First-principles data

Si–N bond cleavage in Si(OH)3-NH2 (silicon nitride cluster model) via acid hydrolysis with aqueous H3O⁺ (no further explicit waters, etchant at 1 mol/L, associative path) was studied in B3LYP-D4/C-PCM (remark: this method missed its lab check; with so few waters the separated reactants lie too high, so the etchant seems too reactive; ωB97M-V's Si-N barriers are far below those from measured etch rates), where its G(top) − G(bottom) at 25 °C for the two points that set the ωB97M-V barrier equals 83.0 kJ/mol. Within B3LYP-D4/C-PCM, the aqueous cleavage of the Si-O bond of Si(OCH3)2(CH=CH2)-OCH3 by acid hydrolysis with H3O⁺ (microsolvated by 3 extra waters, 1 mol/L etchant, associative route) (remark: this method missed its lab check; probably too high, as the hydronium must stay beside the bond) is found to have a G(top) − G(bottom) at 25 °C for the two points that set the ωB97M-V barrier of 81.1 kJ/mol. Within B3LYP-D4/C-PCM, the aqueous Ga(OH)F(H2O)-OGa(OH)2(H2O) + HF reaction (Ga–O cleavage, Ga2O3 cluster model) (with 3 extra explicit water molecules and 1 M etchant, route where the new group first attaches to the metal) (remark: this method missed its lab check; the metal has fewer neighbors than in many solids, so may react far more easily than its film; the metal may hold too few waters; ωB97M-V's barriers on metals are below measured ones; forms with a further bridge, which can be much lower, were left out) is found to have a G(top) − G(bottom) at 25 °C for the two points that set the ωB97M-V barrier of 36.7 kJ/mol. Within B3LYP-D4/C-PCM, the aqueous cleavage of the Si-O bond of SiF3-OSi(OH)3 (a cluster model of SiO2) by water (helped by NH3) (3 further explicit waters, etchant at 1 mol/L, associative path) (remark: this method missed its lab check) is found to have a G(top) − G(bottom) at 25 °C for the two points that set the ωB97M-V barrier of 67.5 kJ/mol. Within B3LYP-D4/C-PCM, H2PO4⁻-assisted hydrolysis of the Si–O bond in Si(OH)3-OSiH3 (SiO2 cluster model) in aqueous solution (microsolvated by 3 extra waters, 1 mol/L etchant, associative route) (remark: this method missed its lab check) is found to have a G(top) − G(bottom) at 25 °C for the two points that set the ωB97M-V barrier of 57.7 kJ/mol. OH⁻-mediated Si–O bond scission in the SiO2 model cluster Si(OH)3-OSi(OH)3 in water (microsolvated by 6 extra waters, 1 mol/L etchant, associative route) was studied in B3LYP-D4/C-PCM (remark: this method missed its lab check), where its G(top) − G(bottom) at 25 °C for the two points that set the ωB97M-V barrier equals 69.6 kJ/mol. the aqueous cleavage of the Ta-O bond of TaO(OH)2-OTaO(OH)2 (a cluster model of Ta2O5) by acid hydrolysis with H3O⁺ (1 further explicit water, etchant at 1 mol/L, hydrolysis) was studied in B3LYP-D4/C-PCM (remark: this method missed its lab check; rough, as its top isn't a saddle; the metal has fewer neighbors than in many solids, so may react far more easily than its film; the metal may hold too few waters; with so few waters the separated reactants lie too high, so the etchant seems too reactive; ωB97M-V's barriers on metals are below measured ones; forms with a further bridge, which can be much lower, were left out), where its G(top) − G(bottom) at 25 °C for the two points that set the ωB97M-V barrier equals 41.4 kJ/mol. Within B3LYP-D4/C-PCM, the aqueous cleavage of the Si-O bond of SiF2-O in the ring SiF2O(SiH2O)3 (a cluster model of SiO2) by OH⁻ (microsolvated by 3 extra waters, 1 mol/L etchant, associative route) (remark: this method missed its lab check) is found to have a G(top) − G(bottom) at 25 °C for the two points that set the ωB97M-V barrier of 53.4 kJ/mol. the aqueous cleavage of the Ga-O bond of Ga(OH)2(H2O)-OIn(OH)2(H2O) (a cluster model of an oxide of In, Ga, Zn or Sn, such as IGZO or ITO) by HF (3 further explicit waters, etchant at 1 mol/L, a path on which the metal first binds the new group) was studied in B3LYP-D4/C-PCM (remark: this method missed its lab check; the metal has fewer neighbors than in many solids, so may react far more easily than its film; the metal may hold too few waters; ωB97M-V's barriers on metals are below measured ones; forms with a further bridge, which can be much lower, were left out), where its G(top) − G(bottom) at 25 °C for the two points that set the ωB97M-V barrier equals 33.2 kJ/mol. Si–N bond cleavage by aqueous OH⁻ in the silicon nitride cluster model Si(NH2)(OH)2-NHSiH3 (microsolvated by 3 extra waters, 1 mol/L etchant, associative route) was studied in B3LYP-D4/C-PCM (remark: this method missed its lab check; probably overstates the barrier, as another protonated group would leave first; ωB97M-V's Si-N barriers are far below those from measured etch rates), where its G(top) − G(bottom) at 25 °C for the two points that set the ωB97M-V barrier equals 43.1 kJ/mol. attack by OH⁻(aq) on the SiON model cluster Si(OSiH3)2(NH2)-OSiH3 with rupture of the Si–O bond (microsolvated by 3 extra waters, 1 mol/L etchant, associative route) was studied in B3LYP-D4/C-PCM (remark: this method missed its lab check), where its G(top) − G(bottom) at 25 °C for the two points that set the ωB97M-V barrier equals 58.4 kJ/mol. Within B3LYP-D4/C-PCM, aqueous-phase Ge–Si bond scission by OH⁻ in the Ge(OSiH3)3-SiH3 model cluster for SiGe under native oxide (microsolvated by 3 extra waters, 1 mol/L etchant, associative route) (remark: this method missed its lab check; ωB97M-V's barriers for Ge and SiGe are far above those from measured etch rates) is found to have a G(top) − G(bottom) at 25 °C for the two points that set the ωB97M-V barrier of 118.1 kJ/mol. the aqueous cleavage of the Si-O bond of Si(OH)F2-OH by OH⁻ (microsolvated by 3 extra waters, 1 mol/L etchant, associative route) was studied in B3LYP-D4/C-PCM (remark: this method missed its lab check), where its G(top) − G(bottom) at 25 °C for the two points that set the ωB97M-V barrier equals 64.4 kJ/mol. Within B3LYP-D4/C-PCM, the hydrolysis in liquid water of the Si–C linkage of a SiF3-CH3 cluster representing a low-dielectric-constant organosilicate (1 further explicit water, in pure water, associative path) (remark: this method missed its lab check; a lower path may exist) is found to have a G(top) − G(bottom) at 25 °C for the two points that set the ωB97M-V barrier of 202.0 kJ/mol. the aqueous cleavage of the Si-F bond of Si(SiH3)3-F (a cluster model of silicon after a halogen's etch) by water (helped by HF) (3 further explicit waters, etchant at 1 mol/L, associative path) was studied in B3LYP-D4/C-PCM (remark: this method missed its lab check), where its G(top) − G(bottom) at 25 °C for the two points that set the ωB97M-V barrier equals 75.6 kJ/mol. HF2⁻-mediated Ge–Sn bond scission in the GeSn model cluster Ge(OH)3-SnH3 in water (microsolvated by 3 extra waters, 1 mol/L etchant, associative route) was studied in B3LYP-D4/C-PCM (remark: this method missed its lab check), where its G(top) − G(bottom) at 25 °C for the two points that set the ωB97M-V barrier equals 126.3 kJ/mol. the aqueous cleavage of the Ge-H bond of GeH(GeH3)2-H (a cluster model of germanium) by NH2O⁻ (3 further explicit waters, etchant at 1 mol/L, direct path with no adduct) was studied in B3LYP-D4/C-PCM (remark: this method missed its lab check; ωB97M-V's barriers for Ge and SiGe are far above those from measured etch rates), where its G(top) − G(bottom) at 25 °C for the two points that set the ωB97M-V barrier equals 131.6 kJ/mol. Ge-H hydrolysis of GeH(GeH3)2-H by H2O (Ge cluster model, aqueous) (1 further explicit water, in pure water, direct path with no adduct) was studied in B3LYP-D4/C-PCM (remark: this method missed its lab check; ωB97M-V's barriers for Ge and SiGe are far above those from measured etch rates), where its G(top) − G(bottom) at 25 °C for the two points that set the ωB97M-V barrier equals 220.4 kJ/mol. the reaction in which HF cleaves the Nb–N bond of NbO(OH)2-NHNbO(OH)2, a model fragment of an oxidised niobium nitride surface, in an aqueous medium (with 3 extra explicit water molecules and 1 M etchant, route where the new group first attaches to the metal) was studied in B3LYP-D4/C-PCM (remark: this method missed its lab check; the metal has fewer neighbors than in many solids, so may react far more easily than its film; the metal may hold too few waters; ωB97M-V's barriers on metals are below measured ones; forms with a further bridge, which can be much lower, were left out), where its G(top) − G(bottom) at 25 °C for the two points that set the ωB97M-V barrier equals 33.7 kJ/mol. Within B3LYP-D4/C-PCM, H3PO4-assisted hydrolysis of the Si–O bond in the SiO2 cluster model Si(OH)3-OSiF3 in aqueous solution (microsolvated by 3 extra waters, 1 mol/L etchant, associative route) (remark: this method missed its lab check) is found to have a G(top) − G(bottom) at 25 °C for the two points that set the ωB97M-V barrier of 68.3 kJ/mol. Within B3LYP-D4/C-PCM, the aqueous cleavage of the Si-N bond of Si(OSi(OH)3)(OH)2-NHSiH3 (a cluster model of nitride with silica on it) by OH⁻ (microsolvated by 3 extra waters, 1 mol/L etchant, associative route) (remark: this method missed its lab check; ωB97M-V's Si-N barriers are far below those from measured etch rates) is found to have a G(top) − G(bottom) at 25 °C for the two points that set the ωB97M-V barrier of 73.8 kJ/mol. Si-Si scission by H3PO4(aq) (Si model cluster: SiH(SiH3)(OH)-SiH3) (microsolvated by 3 additional H2O, c(etchant) = 1 mol/L, direct path without an adduct) was studied in B3LYP-D4/C-PCM (remark: this method missed its lab check), where its G(top) − G(bottom) at 25 °C for the two points that set the ωB97M-V barrier equals 114.2 kJ/mol. Within B3LYP-D4/C-PCM, the aqueous hydrolysis of the Si-O bond of Si(NHSiH3)(OSiH3)(OH)-OSiH3 (SiON cluster model) assisted by H3PO4 (microsolvated by 3 extra waters, 1 mol/L etchant, associative route) (remark: this method missed its lab check) is found to have a G(top) − G(bottom) at 25 °C for the two points that set the ωB97M-V barrier of 73.6 kJ/mol. the aqueous oxidation of the Si-H bond of Si(OH)3-H by peracetic acid (3 further explicit waters, etchant at 1 mol/L, multistep oxidation) was studied in B3LYP-D4/C-PCM (remark: this method missed its lab check), where its G(top) − G(bottom) at 25 °C for the two points that set the ωB97M-V barrier equals 79.4 kJ/mol.